Simulation summary

| Crystal | Symmetry | System | Method | Remark | Result |
|---|---|---|---|---|---|
| Mn2Fe4Ni | R-3m | (11-20) surface, 6.0 Å film | GGA-PBEsol | doubtful | work function 4.28 eV |
| CrF5 | Pbcm | Cl substituting for F (site 3 of 4), 1 in 20 | rVV10 | - | net spin moment of the cell 4 μB; largest spin moment on one atom 0.860 μB |
| Ag3Pd2Pt | No. 164 | neutral silver monovacancy, 36-atom simulation cell | r²SCAN | - | density of states within about 0.4 eV of the Fermi level 0.664 states/eV per atom |
| AgAuTi4 | No. 123 | - | PET-OMat-S (machine-learned potential) | - | volume 17.3 Å³ per atom |